rev-vdW-DF2 run on free-standing GaS monolayer with Mg at the Ga site (remark: such values missed their lab check) finished: transition level above valence band (+1/0) = 0.31 eV, transition level below conduction band (+1/0) = 2.12 eV, transition level relative to the vacuum level (+1/0) = -6.13 eV, transition level above valence band (0/-1) = 0.91 eV, transition level below conduction band (0/-1) = 1.52 eV, transition level relative to the vacuum level (0/-1) = -5.54 eV
DD-RSH-CAM run on zinc indium gallium oxide (ZnInGaO4) (space group R3m, No. 160), Be_In defect (remark: a charge may not be stable; the carriers may be the host's own; the host's gap may be too wide; this method missed its lab check) finished: transition level above valence band (+3/+2) = 1.74 eV, transition level below conduction band (+3/+2) = 2.72 eV
r²SCAN with HSE06 band edges run on monoclinic O2Zr, Ge_Zr defect (remark: the carriers may be the host's own; a charge may not be stable; the host's gap may be too narrow; the carriers probably lie mostly on the host's atoms) finished: transition level above valence band (+2/0) = 0.82 eV, transition level below conduction band (+2/0) = 4.38 eV
r²SCAN with HSE06 band edges run on hafnium zirconium oxide (HfZrO4) (space group P-1, No. 2), C_i defect, chemically ordered alloy (remark: a lower state may be missing; an unsure finite-size correction; the host's gap may be too narrow) finished: transition level above valence band (+4/+2) = 2.13 eV, transition level below conduction band (+4/+2) = 3.25 eV
HSE06 run on diamond cubic Si (space group Fd-3m, No. 227), W_i defect (remark: a lower state may be missing; spin-orbit coupling matters here, and is left out; less sure for a partly filled d or f shell; this method missed its lab check) finished: transition level above valence band (+1/0) = 0.38 eV, transition level below conduction band (+1/0) = 0.76 eV [experiment: Si (Fd-3m): defect level above the valence band 0.4 eV (for W, donor, interstitial W, DLTS), defect level above the valence band 0.4 eV (for W, donor, probably interstitial)]
DD-RSH-CAM + a hydrogenic model with r²SCAN's band mass run on zinc-blende AlP (space group F-43m), interstitial Na (remark: a lower state may be missing; this method missed its lab check) finished: transition level above valence band (+1/0) = 2.44 eV, transition level below conduction band (+1/0) = 0.05 eV
r²SCAN+rVV10 with HSE06 band edges run on 2H-S2W (space group P6_3/mmc, No. 194), Cd_W defect finished: transition level above valence band (0/-1) = 0.40 eV, transition level below conduction band (0/-1) = 1.18 eV, transition level above valence band (-1/-2) = 1.09 eV, transition level below conduction band (-1/-2) = 0.49 eV
r²SCAN+rVV10 + SOC run on free-standing single layer of 1T-SnSe2 with one adsorbed bismuth atom (remark: a shallow level, mostly set by the cell's size; depends on the cell's size; such values missed their lab check) finished: transition level above valence band (+1/0) = 0.74 eV, transition level below conduction band (+1/0) = 0.34 eV, transition level relative to the vacuum level (+1/0) = -5.55 eV
rev-vdW-DF2 run on Ti substituting for W in free-standing monolayer 2H-WSe2 (remark: such values missed their lab check) finished: transition level above valence band (+1/0) = -0.21 eV, transition level below conduction band (+1/0) = 1.81 eV, transition level relative to the vacuum level (+1/0) = -5.53 eV, transition level above valence band (0/-1) = 0.55 eV, transition level below conduction band (0/-1) = 1.05 eV, transition level relative to the vacuum level (0/-1) = -4.76 eV
r2SCAN run on wurtzite AlN, (H_i–B_Al) defect complex, ground-state structure at each charge state q (remark: not checked against measurements) finished: transition level above valence band (+1/-1) = 3.33 eV, pressure coefficient of the transition level's height above the valence band (+1/-1) = 4 meV/GPa, pressure coefficient of the transition level's depth below the conduction band (+1/-1) = 38 meV/GPa
r²SCAN+rVV10 + SOC run on Zr_Se defect in a free-standing 1T-ZrSe2 monolayer (remark: a carrier spreads over the cell; the same atoms are lower as another defect; such values missed their lab check) finished: transition level above valence band (+2/+1) = 0.32 eV, transition level below conduction band (+2/+1) = 0.37 eV, transition level relative to the vacuum level (+2/+1) = -5.52 eV
DD-r²SCAN run on HfO2 (space group Pca21), W on Hf's site, in its lowest form at each charge (remark: not checked against measurements) finished: transition level above valence band (+1/0) = 3.73 eV, pressure coefficient of the transition level's height above the valence band (+1/0) = 14 meV/GPa, pressure coefficient of the transition level's depth below the conduction band (+1/0) = -3 meV/GPa
HSE06 (relaxed in HSE06) run on N on O's site in amorphous In-Ga-Zn oxide (In:Ga:Zn = 2:2:1), at an O site originally bonded to In at 2.05 Å, In at 2.07 Å, In at 2.14 Å (remark: a learned potential made the glass; not checked against measurements, and a related check on crystals missed; one site in one model) finished: transition level above valence band (+1/-1) = 1.79 eV
HSE06 + a hydrogenic model with r²SCAN's band mass run on indium aluminum arsenide (In3AlAs4) (space group P-43m, No. 215), Cu_i defect, chemically ordered alloy (remark: a lower state may be missing; spin-orbit coupling matters here, and is left out; less sure for a partly filled d or f shell; this method missed its lab check) finished: transition level above valence band (+1/0) = 1.04 eV, transition level below conduction band (+1/0) = 0.00 eV
HISS run on zinc-blende GaAs (space group F-43m), Pt on Ga's site, net spin 2 μB at charge +1 and 3 μB at charge 0 (remark: the spin is unsure; this method missed its lab check) finished: transition level above valence band (+1/0) = 0.20 eV, transition level below conduction band (+1/0) = 1.52 eV
r²SCAN with HSE06 band edges run on cubic O3Y2 (space group Ia-3, No. 206), Sn_Y defect, lattice site of multiplicity 8 and Wyckoff letter a, bonded to 6 O, bond lengths averaging 2.28 Å (remark: the host's gap may be too narrow; this method missed its lab check) finished: transition level above valence band (+1/-1) = 4.01 eV, transition level below conduction band (+1/-1) = 1.64 eV
HSE06 run on 4H-CSi, Rh_Si defect, lattice site of multiplicity 2 and Wyckoff letter b, bonded to 4 C, bond lengths averaging 1.89 Å (remark: less sure for a partly filled d or f shell; the host's gap may be too narrow) finished: transition level above valence band (+1/0) = 1.58 eV, transition level below conduction band (+1/0) = 1.56 eV, transition level above valence band (0/-1) = 2.15 eV, transition level below conduction band (0/-1) = 0.99 eV, transition level above valence band (-1/-2) = 2.63 eV, transition level below conduction band (-1/-2) = 0.51 eV
r²SCAN+rVV10 + SOC run on Zn at the Ge site of monolayer GeSe in its puckered, phosphorene-type phase (free-standing) (remark: an unsure charge correction; such values missed their lab check) finished: transition level above valence band (+2/0) = -0.81 eV, transition level below conduction band (+2/0) = 2.38 eV, transition level relative to the vacuum level (+2/0) = -5.78 eV, transition level above valence band (-1/-2) = 1.78 eV, transition level below conduction band (-1/-2) = -0.22 eV, transition level relative to the vacuum level (-1/-2) = -3.19 eV
r²SCAN+rVV10 + SOC run on C on As's site in free-standing monolayer arsenene (buckled honeycomb) (remark: such values missed their lab check) finished: transition level above valence band (+1/0) = -0.17 eV, transition level below conduction band (+1/0) = 1.97 eV, transition level relative to the vacuum level (+1/0) = -5.72 eV, transition level above valence band (0/-1) = 1.61 eV, transition level below conduction band (0/-1) = 0.19 eV, transition level relative to the vacuum level (0/-1) = -3.93 eV
r²SCAN+rVV10 + SOC run on an adatom of Br on free-standing monolayer 2H-MoS2 (remark: such values missed their lab check) finished: transition level above valence band (+1/0) = 0.12 eV, transition level below conduction band (+1/0) = 1.61 eV, transition level relative to the vacuum level (+1/0) = -6.01 eV, transition level above valence band (0/-1) = 1.24 eV, transition level below conduction band (0/-1) = 0.49 eV, transition level relative to the vacuum level (0/-1) = -4.88 eV
r2SCAN run on interstitial O in amorphous In-Ga oxide (In:Ga = 2:1), at a site where it rests at charge 0 as a peroxide ion, with O bonded to Ga at 1.96 Å, Ga at 2.23 Å, and O bonded to Ga at 1.96 Å, In at 2.28 Å (remark: a learned potential made the glass; not checked against measurements, and a related check on crystals missed; one site in one model) finished: transition level above valence band (0/-2) = 0.90 eV
dielectric-dependent range-separated hybrid r²SCAN run on Fe interstitial within a freestanding 2H-MoTe2 monolayer (remark: such values missed their lab check) finished: transition level above valence band (+2/+1) = -0.18 eV, transition level below conduction band (+2/+1) = 2.09 eV, transition level relative to the vacuum level (+2/+1) = -5.58 eV, transition level above valence band (+1/0) = 0.75 eV, transition level below conduction band (+1/0) = 1.15 eV, transition level relative to the vacuum level (+1/0) = -4.64 eV
HSE06 run on γ-InSe (space group R3m), H on Se's site, on the 3a site with 3 In neighbours at a mean 2.65 Å (remark: this method missed its lab check) finished: transition level above valence band (+1/-1) = 0.75 eV, transition level below conduction band (+1/-1) = 0.41 eV
r²SCAN with HSE06 band edges run on MgO (space group Fm-3m), interstitial As (remark: a lower state may be missing; an unsure finite-size correction; the host's gap may be too narrow) finished: transition level above valence band (+3/+1) = 3.31 eV, transition level below conduction band (+3/+1) = 3.23 eV